In₄SeS₃, sheet / vdW-DF-C09 (remark: doubtful: the cell and its end members may not have kept one structure) / mixing enthalpy ΔH_mix with respect to InSe and InS in the same 2D structure: 2.701 meV per atom